First-principles data

Within LDA, P substituting for C (site 6 of 6) in SnSi5C6 (P3m1) (1 in 24) (remark: doubtful) is found to have a substitution energy of 1.89 eV.
MgCdZnO3 (Cm) was studied in GGA-PBEsol, where its electron effective mass equals 0.17 electron masses.
Fe4Ni (100) (C2/m) (5.7 Å film) was studied in GGA-PBE, where its work function equals 3.74 eV.
Within PW91, SrGaAl (11-20) (P-6m2) (10.9 Å film) (remark: doubtful: it includes the strain energy of another functional's geometry) is found to have a surface energy of 0.99 J/m².
ordered Zr0.5Ti0.5Si (010) (P2_1/m) (3.7 Å film) was studied in GGA-PBEsol, where its work function equals 4.09 eV.
orthorhombic Mo2C (001) (10.4 Å film) was studied in GGA-PBEsol, where its mean distance to the nearest neighbour equals 2.070 Å, its distance between the film's outermost nuclei equals 8.951 Å and its shortest distance between two atoms equals 2.033 Å.
Y2Lu2S5O (C2) was studied in MACE-MPA-0 (machine-learned potential), where its transverse speed of sound in a polycrystal equals 2.266 km/s and its elastic Debye temperature equals 268.3 K.
TaNbO5 (010) (P2_1/m) (3.9 Å film) was studied in HSE06@PBE, where its calculated smallest direct gap equals 4.771 eV.
A V_Hf^{0} center in ordered Hf0.5Zr0.5C (R-3m) (28-atom cell) was studied in GGA-PBE, where its mean outward shift of the defect site's first shell of neighbours equals 0.123 Å and its largest shift of a host atom equals 0.124 Å.
Within PBE+D3(BJ), an In_Te^{0} center (next to 3 Ga) in ordered In0.5Ga0.5Te (P-6m2) (32-atom cell) (remark: doubtful: the moment doesn't fit the electron count, so bands are partly filled on this k-mesh) is found to have a calculated gap between filled and empty levels of 0.000 eV.
Within GGA-PBE, TiPtSi2 (100) (Pmn2_1) (3.6 Å film) is found to have a mean distance to the nearest neighbour of 2.404 Å, a distance between the film's outermost nuclei of 1.898 Å and a shortest distance between two atoms of 2.363 Å.
The (11-20) surface of CuPt-ordered GaAlAs2 (R3m) (8.1 Å film) was studied in MS2, where its calculated smallest direct gap equals 1.734 eV.
Within r2SCAN+rVV10, a sheet of SnGeS2Se2 (Pm) (2 layers) (remark: doubtful) is found to have an ionization energy of 6.44 eV.
L10 CoPt (110) (P4/mmm) (11.4 Å film) was studied in GGA-PBE, where its work function equals 5.07 eV.
Within GGA-PBE, a 2D sheet of MoSeTe (P6_3mc) (3 layers) (remark: doubtful) is found to have an ionization energy of 5.47 eV.
Within GGA-PBE, TaNbW12 (Cmmm) is found to have a volume of 16.4 Å³ per atom.
Within GGA-PBE, CoCu2 (Fm-3m) is found to have an elastic constant C44 of 8.82 GPa and a largest spin moment on one atom of 1.612 μB.
Within LDA, TiPdAlAs (100) (Pmn2_1) (5.4 Å film) (remark: doubtful) is found to have a density of states within about 0.2 eV of the Fermi level of 0.397 states/eV per atom.
SnGe2SeTe2 (11-20) (P3m1) (8.3 Å film) was studied in HSE, where its ionization energy equals 4.86 eV.
Ge substituting for Si in Li15Si4 (I-43d) (1 in 8) was studied in GGA-PBEsol, where its substitution energy equals -0.43 eV.
Within GGA-PBE, the (110) surface of Fe4Ni3 (C2/m) (7.9 Å film) is found to have a surface energy of 2.14 J/m².
A Sb_Mn center in CsRbMnF6 (F-43m) (1 in 4) was studied in GGA-PBEsol, where its net spin moment of the cell equals 9.999 μB and its largest spin moment on one atom equals 3.011 μB.
Within r²SCAN, B substituting for C (next to 4 Ti and 2 W) in WTi5C6 (P-1) (1 in 18) (remark: doubtful: it includes the strain energy of another functional's geometry) is found to have a substitution energy of 0.51 eV.
Within HSE, CuCrBr4 (P2/m) is found to have a magnetic moment of 0.50 μB per atom.